Calculated properties

Within HSE06 on r2SCAN+rVV10 geometries, monoclinic ZrO2 (P21/c) alloyed with La and Ta at 6.25% and 6.25% of the metal sites, respectively (in-plane lattice fixed to the polar phase's (001) plane at +2% biaxial strain, most stable orientation of this phase, one Zr28La2Ta2O64 special quasirandom structure) (remark: not checked against measurements) is found to have a ΔE vs. polar Pca21 film of -80.1 meV per formula unit.

monoclinic HfO2 (P21/c) alloyed with Y and Mo at 12.5% and 6.25% of the metal sites, respectively (0 GPa, Hf26Y4Mo2O64 quasirandom supercell, single configuration) was studied in r2SCAN+rVV10, where its mean static dielectric constant at fixed strain equals 19.0, its smallest principal value of ε_r^S (static) equals 15.1, its middle eigenvalue of the static dielectric tensor at fixed strain equals 20.0 and its largest principal static dielectric constant at fixed strain equals 21.8.

Within ωB97M-V/SMD//B3LYP-D4, cleavage of the Si-C bond in Si(OH)3-CH2F by aqueous HF2⁻, a cluster model for as-deposited and plasma-treated low-k dielectrics (3 additional explicit H₂O, etchant at 1 mol L⁻¹, associative reaction path) (remark: this method missed its lab check) is found to have an electronic energy of the reactant complex relative to the isolated reactants of -59.2 kJ/mol, an electronic energy of the first transition state (Si–F bond formation with hydrogen transfer) with respect to the isolated reactants of -27.9 kJ/mol, an electronic energy of the intermediate (IM, adduct) relative to the separated-reactant asymptote of -45.1 kJ/mol, an electronic energy of the second transition state (Si–C bond breaking with hydrogen transfer) with respect to the isolated reactants of 72.6 kJ/mol and an electronic energy of the post-reactive complex measured from the reactants at infinite separation of -179.5 kJ/mol.

cubic SrTiO3 (Pm-3m) with W at 12.5% of the Ti positions and a dopant density of 2.1 × 10²¹ /cm³ (periodic dopants in the neutral charge state, lattice vectors of the r2SCAN-relaxed undoped host, spin-orbit effects omitted) was studied in HSE06 on r2SCAN geometries (remark: not checked against measurements), where its Fermi level relative to the conduction band minimum of the undoped host at the same electron concentration with a jellium background equals 0.397 eV.

Within r2SCAN+rVV10, Pt(MeCp)Me3 adsorbed on 4H-SiC(0001), with one H on each top Si atom (coverage 1.02 per nm², intact) is found to have a net Bader charge of the adsorbate of -0.01 e and an E_vac(after adsorption) − E_vac(before adsorption) of -0.11 eV.

Within r2SCAN on HSE06 geometries, the Sc–Ti complex (ScZr–TiZr) in monoclinic ZrO2 (#14) (charge 0, spin 1/2, about C1 symmetry, nucleus: O with 2 Zr at 2.18 to 2.26 Å and 1 Sc at 2.19 Å, with the most spin) (remark: a lower, rearranged state exists) is found to have a C_Q(¹⁷O) of -12.2 MHz and a site spin magnetisation (Voronoi-cell integration) of 0.706 electrons.

Within rev-vdW-DF2, adsorbed N on the stepped (10-15) face of Ru (N at 1.0 at./nm², strongest binding site) is found to have a N height above the topmost atoms of the clean surface of 0.59 Å, a distance from the nitrogen atom to its nearest ruthenium neighbor of 1.91 Å and a Bader charge of the nitrogen atom of -0.86 e.

The etch step (*N)(*O)2Si(NH2) + HF(g) + HF(g) → (*N)(*O)2SiF + HF(g) + NH3(g) (HF replacing NH2, with a second HF as the proton's relay) on Si2N2O (amorphous, surface groups per nm²: 1.7 NH2, 3.4 OH, 3.4 NH) (1.18 nm² slab cell, reaction at the Si with starting bonds of 1.63 and 1.64 Å to O and 1.71 and 1.72 Å to N, of which the 1.71 Å one is cleaved) was studied in RPBE//r2SCAN+rVV10 (remark: not checked against measurements; one patch of a glass that a learned potential made; one site of one small amorphous model; the surface is metastable, as it has a lower form), where its energy change on co-adsorbing the two unreacted molecules (negative means bound) equals -1.01 eV.

The etch step (*NH)SiF3 + H2O(g) → *NH2 + SiF3(OH)(g) (H2O breaking the last Si-N back bond) on α-cristobalite SiO2(101) slab terminated by 4.9 single Si–OH groups per nm² of surface (periodic slab with a lateral area of 1.63 nm²) was studied in transition-state theory on RPBE//r2SCAN+rVV10 (remark: r2SCAN+rVV10 missed its lab check on barriers; the reference surface relaxed to a lower form), where its common logarithm of the rate in s⁻¹ per empty site for crossing the barrier from the gas at 1 Torr and 25 °C equals -14.9, its common logarithm of the rate in s⁻¹ per empty site for crossing the barrier from the gas at 1 Torr and 250 °C equals -7.8 and its common logarithm of the rate in s⁻¹ per empty site for crossing the barrier from the gas at 1 Torr and 600 °C equals -4.0.

the reaction HfF* + H* → Hf* + HF* on Si-terminated HfSi(210) (axes b < c < a) was studied in harmonic transition-state theory on RPBE//rev-vdW-DF2 (remark: a lower minimum lies just before the saddle), where its log₁₀(k_1/s⁻¹), forward step, per site with θ = 1 for each adsorbed reactant, T = 200 °C equals -15.7, its log₁₀(k_1/s⁻¹), forward step, per site with θ = 1 for each adsorbed reactant, T = 300 °C equals -10.7 and its log₁₀(k_1/s⁻¹), forward step, per site with θ = 1 for each adsorbed reactant, T = 400 °C equals -7.2.

Within r2SCAN on HSE06 geometries, the C–vacancy complex (CN–VB) in cubic BN (#216) (charge -1, spin 1/2, about Cs symmetry, nucleus: N with 3 B at 1.48 to 1.50 Å, 2.76 Å from the atom with the most spin) (remark: in a test radical the isotropic part was over 25% off the all-electron value) is found to have an a_iso(¹⁴N) of -12.2 MHz and a dipolar hyperfine coupling T of ¹⁴N (A∥ = A_iso + 2T) of -3.20 MHz.

Be on Ga's site next to F on O's site in β-Ga2O3 (C2/m) (in its lowest form at each charge) was studied in DD-r2SCAN (remark: not checked against measurements), where its minimum principal component of the elastic dipole tensor for q = 0 (positive = expansive) equals -10.7 eV, its P_2 (q = 0), elastic dipole tensor eigenvalue with P_1 ≤ P_2 ≤ P_3 (positive for expansion) equals -8.3 eV and its highest principal component of the elastic dipole tensor, P_max (charge state 0, positive for expansion of the host) equals -1.5 eV.

Within a mean-field microkinetic model on r2SCAN+rVV10//rev-vdW-DF2 (worse than guessing on published processes), thermal ALD of Ni2Al3 on Al-terminated Ni2Al3(10-11) from Ni(CH2CHCH2)2, then Al(CH3)3 (doses: 10 Pa for 2 s then 100 Pa for 10 s, with 5 s purges) (remark: this model missed its lab check; growth from the precursor alone may be false; the precursor already loosens a ligand as it lands; the model has no sink for the precursor's carbon, so any that stays limits growth; saturation is unsure, as dense layers rebuild the surface; no growth of Ni2Al3, with solid C favoured; that may be false, as this functional puts deposition too far uphill; the co-reactant alone keeps depositing its own metal) is found to have a net Al growth per cycle at 300 °C of 0.79 atoms/nm² and a net Ni growth per cycle at 300 °C of 0.00 atoms/nm².

Within rev-vdW-DF2//r2SCAN+rVV10, the reaction Sn (adatom) + Ga (top layer) → Sn (top layer) + Ga (adatom) (incorporation of an adatom) on unpassivated clean GaSb(110) surface (1.58 nm² slab cell) (remark: not checked against measurements) is found to have an E_incorp (negative if energetically favourable) of -0.18 eV.

C on O's site next to Ca on Hf's site in monoclinic HfO2 (P21/c) (charge 0, spin 1, on the O site with 3 Hf at a mean 2.08 Å, about C1 symmetry, nucleus: Ca with 6 O at 2.16 to 2.36 Å and 1 C at 2.42 Å, part of the defect, 2.42 Å from the atom with the most spin) was studied in PBEsol on HSE06 geometries, where its C_Q(⁴³Ca) equals -2.76 MHz and its site spin magnetisation (Voronoi-cell integration) equals 0.045 electrons.

the wet-etch step in which H3PO4 in water breaks the Si-O bond of the SiO2 cluster model SiF3-OSiH3 (2 additional explicit H₂O, etchant at 1 mol L⁻¹, associative reaction path) was studied in r2SCAN-D4/SMD//B3LYP-D4 (remark: this method missed its lab check; in ωB97M-V/SMD it lies below a neighboring minimum, so is no barrier from that side), where its relative Gibbs energy of TS1 (Si-O formation, 25 °C, separated reactants taken as zero) equals 22.7 kJ/mol and its Gibbs free energy change at 25 °C from the isolated reactants to the third transition state (transfer of hydrogen) equals 14.3 kJ/mol.

Within harmonic transition-state theory on r2SCAN+rVV10//rev-vdW-DF2, the reaction AlH3(N(CH3)3)* → AlH3* + N(CH3)3* on Al-terminated RuAl(100) precovered with 1.9 chd per nm² (1.61 nm² cell, chd: 1,3-cyclohexadiene) (remark: the same calculation in rev-vdW-DF2 missed its lab check on clean surfaces' barriers; only an estimate, as no saddle converged; may be too fast, as any rise to the separated fragments isn't counted) is found to have a log10 of the forward rate constant in s⁻¹ at 200 °C of 2.6, a log10 of the forward rate constant in s⁻¹ at 300 °C of 4.7, a log10 of the forward rate constant in s⁻¹ at 400 °C of 6.1 and a log10 of the reactive uptake coefficient at 300 °C, excluding site blocking by the layer of 0.0.

Within RPBE on r2SCAN geometries, Ga at the N position (GaN) in cubic TiN (#225) (remark: not checked against measurements) is found to have a dissolution energy of Ga with bulk Ga and N2 as reference states of 6.66 eV.

Within LAK on r2SCAN geometries, a Ga atom (bonded to 5 O; 2.54 Å from the defect) at interstitial H (charge +1; as a hydroxyl; nearest metals Ga at 2.4 Å, Ga at 2.5 Å, Ga at 2.6 Å, Ga at 2.8 Å and Ga at 3.1 Å) in amorphous In-Ga oxide (In:Ga = 1:5) (remark: such values missed their lab check; a learned potential made the glass; includes a lasting rearrangement of the glass) is found to have a C_Q(⁷¹Ga) of -14.1 MHz.

The etch step (*Ge)(*GeH)2Ge(NH2) + HCl(g) → (*Ge)(*GeH)GeCl(NH2) + *GeH2 (HCl breaking the Ge-Ge chain bond) on slab of Ge(110) whose top-layer atoms are each capped with one H (periodic slab with a lateral area of 1.36 nm²) was studied in HSE06-D3(BJ)//r2SCAN+rVV10 with a ωB97M-V cluster correction (remark: not checked against measurements; a proton is already shared or passed in the adsorbed state), where its pre-reaction adsorption energy (negative = favorable) equals -0.56 eV.

The reaction N-H* + Ta(NtBu)(NEt2)3 → N-Ta(NHtBu)(NEt2)3* (addition across a double bond) on (0001) surface of β-Si3N4 covered with NH2 (6.0 nm⁻²) and NH (6.0 nm⁻²) (periodic cell with a 1.50 nm² cross section) was studied in HSE06-D3(BJ)//r2SCAN+rVV10 (remark: not checked against measurements), where its adsorption energy prior to reaction (negative values indicate binding) equals -1.09 eV, its reaction energy ΔE_r with respect to the isolated reactants equals 0.37 eV and its energy of reaction from the separated reactants to the product, minimized over the sites tried equals -0.48 eV.

the reaction Ir(C2H4)2(Cp)* → Ir(cyclo[CCHCHCHCH])(C2H4)2* + H* on Ir(211) precovered with 7.7 NH per nm² (simulation cell of 1.82 nm² in the surface plane) was studied in rev-vdW-DF2 (remark: this method missed its lab check on clean surfaces' barriers; an adsorbate's ring lies on the surface, and has nearly left its metal), where its reaction barrier measured from the adsorbed reactant equals 0.73 eV.

Within ωB97X-D3(BJ), the transition state for the gas-phase ligand-exchange reaction TaBr5 + GeH4 → TaHBr4 + GeH3Br (along the singlet reaction coordinate) is found to have an imaginary frequency magnitude of 236 cm-1, a length of the additional Ta-Ge bond between the two reactants of 3.33 Å, a Mayer bond order of the additional Ta–Ge bond between the two reactants of 0.16 and a Hirshfeld charge of the first reactant fragment of -0.08 e.

Within PBEsol (partly with r2SCAN force constants) + T-matrix and Boltzmann transport, Ga at the Be position (GaBe) in alpha-BeO (direction-averaged, q = -1, n_def = 1e20 cm⁻³, carrier-phonon scattering not included) (remark: the same calculation in r2SCAN missed its lab check on dopants that give free carriers; the defect's scattering is probably a little low) is found to have a suppression of the phonon thermal conductivity at room temperature of 69 % and an increase in thermal resistivity at room temperature of 6.0 m K/kW.

The Ga–vacancy complex (GaHf–VO) in HfZrO4 (#7) (on the O sublattice with 2 Hf and 1 Zr neighbours, average bond length 2.11 Å, total magnetization 0 μB for q = +1 and 1 μB for q = 0, in a metastable structure at q = +1) was studied in DFT-r2SCAN (remark: one charge is never the lowest (negative U); the host also self-traps holes; such energies were too low in their lab check), where its E_em^vert (h⁺ capture, initial q = 0) equals 1.87 eV and its vertical photoionization energy for hole emission from charge state +1 equals 4.32 eV.

An O atom (bonded to 1 In, 1 Ga and 2 Zn; 3.43 Å from the defect) at an O vacancy (charge 0; the missing O was bonded to 2 In and 1 Zn; nearest metals In at 1.7 Å, In at 2.2 Å, Zn at 2.4 Å, In at 3.0 Å and In at 3.1 Å) in amorphous indium gallium zinc oxide with an atomic ratio of In:Ga:Zn = 2:1:3 was studied in LAK on r2SCAN geometries (remark: such values missed their lab check; a learned potential made the glass), where its ¹⁷O C_Q equals 1.71 MHz.

Within B3LYP-D4/C-PCM, OH⁻ attack with Si–N bond breaking at the Si(NH2)2-NH site of a Si(NH2)2NH(SiH2NH)3 ring cluster representing silicon nitride in aqueous medium (3 additional explicit H₂O, etchant at 1 mol L⁻¹, associative reaction path) (remark: this method missed its lab check; ωB97M-V's Si-N barriers are far below those from measured etch rates) is found to have a Gibbs free energy increase at 25 °C between the two points that define the ωB97M-V barrier of 86.1 kJ/mol.

near-interfacial interstitial C in a stack of nitrided SiO2 on the polar faces of 4H-SiC (1.8 Å into the amorphous SiO2 from interface 1, the Si face, (0001), of 4H-SiC against nitrided SiO2, bonded to 1 C + 1 H at charge +2, bonded to 1 C + 2 Si at charge -2) was studied in DFT-HSE06 (remark: one site in one model; the defect moves or rebonds away from this site; this method missed its lab check), where its Hubbard U of the defect level, U_eff, with q = 0 as the middle charge state equals 2.73 eV.

an Al vacancy near the interface of pseudomorphic Al0.25Ga0.75N on GaN(0001) (4.2 Å into the Al0.25Ga0.75N from interface 1, the Ga face, (0001), of GaN against Al0.25Ga0.75N, at a site bonded to 4 N) was studied in TASK (remark: one site in one model; one charge is only metastable; the defect moves or rebonds away from this site; the same calculation in HSE06 missed its lab check), where its thermodynamic charge-state transition energy (+4/+3) from the valence band top of GaN equals -0.45 eV and its thermodynamic charge-state transition energy (+2/0) from the valence band top of GaN equals -0.08 eV.

the H interstitial near the amorphous HfO2/monolayer MoS2 interface (at a depth of 0.3 Å inside the single-layer MoS2 measured from interface 1, with 1 O bond(s) in the +1 charge state and 1 Hf bond(s) in the -1 charge state) was studied in HSE06+D3(BJ) (remark: one site in one model; a metastable level; its depth differs with its charge; this method missed its lab check; includes rebonding), where its ΔQ (0/-1) equals 8.0 amu^½ Å.

Within PBE0-D3(BJ) on r2SCAN+rVV10 geometries, the reaction Si-O + H2S → Si-SH + H-O of one molecule with one Si-O bond in non-crystalline SiO2 with 1 mol of OH per 6 mol of Si (simulation cell Si36O75H6) (one bond selected for low E_product, r = 1.61 Å, θ(Si–O–Si) = 141°, nearest neighbors of attacked Si: 4 O, of leaving O: 2 Si) (remark: barely checked against measurements; the glass is a bond-switching model; probably about 0.2 eV too low, to judge by coupled cluster on molecules) is found to have an energy of the transition state with respect to the separated reactants (free molecule and glass) of 1.57 eV and an activation barrier ΔE‡ referenced to the molecule's most stable precursor state at the bond of 1.89 eV.

F_i in a-In-Ga-Zn-O (In:Ga:Zn = 2:3:1) (site where it relaxes to a fluoride ion in charge state -1, F coordinated to two In atoms at 2.12 and 2.17 Å, E_F at the CBM, relative to ½F2) was studied in DFT-r2SCAN (remark: a learned potential made the glass; not checked against measurements; one site in one model; includes a lasting rearrangement of the glass), where its E_form, charge state -1 equals -2.87 eV.